First-principles data

[r2SCAN+rVV10] Hg4MnGa2Te8 in I-4m2: elongation of the equilibrium shape = 1, flatness of the equilibrium shape = 1.039, share of the equilibrium shape on its main form of face = 57 %, mean surface energy of the equilibrium shape = 0.31 J/m², formation energy of a 5 nm particle = -0.209 eV per atom, sphericity of the equilibrium shape = 0.93
[r²SCAN] tetragonal Co2O5P in No. 141: elongation of the equilibrium shape = 1, flatness of the equilibrium shape = 1.43, mean surface energy of the equilibrium shape = 1.00 J/m², formation energy of a 5 nm particle = -1.666 eV per atom, sphericity of the equilibrium shape = 0.92, share of the equilibrium shape on {001} = 25.2 %